Computed values

| Crystal | Space group | Case | Functional | Remark | Quadrupolar coupling constant CQ of ¹¹⁵In [MHz] | Voronoi spin population of the atom [electrons] |
|---|---|---|---|---|---|---|
| bixbyite In₂O₃ | Ia-3, no. 206 | point defect Na_In, charge -1, spin 1/2, on the In site with 6 O at a mean 2.18 Å, about C1 symmetry, nucleus: In with 6 O at 2.15 to 2.22 Å, 4.54 Å from the atom with the most spin | r²SCAN on HSE06 geometries | this charge is never the stable one | 143 | 0.000 |